crystal & symmetry & case & functional & surface energy [J m⁻²] \\
\hline
Ti5Si3 & P63/mcm & (10-12) surface & PBEsol & 2.27 \\
Ra3GaN3 & P4/mmm & (001) surface & r2SCAN & 0.67 \\
(113)-oriented TaNi$_5$Be$_2$ surface & P4/nmm, tetragonal & NM calculation & r2SCAN & 2.66 \\
(311)-oriented double perovskite Ba$_2$InTaO$_6$ surface & - & - & r2SCAN & 1.32 \\